Simulation summary

r2SCAN+D4 gives AuSbSe (space group Pca21) a bulk modulus B0 of 35 GPa. r2SCAN+U predicts that Pb3Mn2V2SiO12 (space group I41/acd) has a bulk modulus B0 of 110 GPa. r2SCAN meta-GGA gives Y4As3Se (space group Pm-3m) a bulk modulus B0 of 84 GPa. r2SCAN+rVV10 predicts that Bi2SnNa3 (space group P4/mmm, tetragonal) has a bulk modulus B0 of 34 GPa.